Simulation summary

the reaction H2* → 2 H* on Mo(110) precovered with 8.0 O per nm² (1.12 nm² cell) was studied in RPBE//rev-vdW-DF2 (remark: getting through the layer probably has a higher barrier), where its reaction barrier measured from the adsorbed reactant equals 0.12 eV, its reverse activation energy relative to the separately adsorbed products equals 0.72 eV and its TS energy vs. gas-phase reactant equals 0.14 eV.